At the one-shot HSE06 on r²SCAN+rVV10 orbitals and geometries level, a free-standing (100) slab of polar orthorhombic (Pca21) HfO2 with 6 cation layers (polar axis c, 1×2 cell, bare, doped with 1 Ba for Hf and 1 O vacancy per 51 Å² cell, dopants in the second cation layer) (remark: the same calculation in r2SCAN+rVV10 missed its lab check; includes a lasting rearrangement of the host) shows an energy change on moving Ba out of the middle of the film, negative if favorable of -0.907 eV per Ba.